Computed values

At the one-shot HSE06 on r²SCAN+rVV10 orbitals and geometries level, a free-standing (010) slab of polar orthorhombic (Pca21) ZrO$_2$ with 6 cation layers (polar axis c, 2×1 cell, bare, doped with 2 Al for Zr and 1 O vacancy per 54 Å² cell, dopants in the second cation layer) (remark: not checked against measurements) shows a solution energy (taking up corundum and giving off monoclinic ZrO2) of 0.529 eV per Al.
At the r²SCAN+rVV10 level, an m-HfO$_2$ (-111) slab in vacuum (P21/c, 6 cation layers) (with 2 H2O taken up on each face, doped with 2 Al for Hf and 1 O vacancy per 44 Å² cell, dopants in the middle layers) (remark: not checked against measurements) shows a solution energy (taking up corundum and giving off monoclinic HfO2) of 1.584 eV per Al.
At the one-shot HSE06 on r²SCAN+rVV10 orbitals and geometries level, a free-standing (101) film of 6 cation layers cut from anatase (I41/amd) TiO2 (2×1 cell, bare, doped with 1 Al for Ti and 1 F for O per 39 Å² cell, dopants in the outermost cation layer) (remark: not checked against measurements) shows a solution energy (taking up corundum and HF and giving off rutile TiO2 and H2O) of -0.465 eV per Al.